First-principles data

| Compound | Case | Functional | Remark | Change in work function from the unmodified surface [eV] |
|---|---|---|---|---|
| initially bare NiAl(110), after adsorbing 4.3 N per nm² | 0.92 nm² cell | rev-vdW-DF2//r2SCAN+rVV10 | a rebuilt layer, which a real surface needn't reach; r2SCAN+rVV10 missed its lab check on level shifts | -0.33 |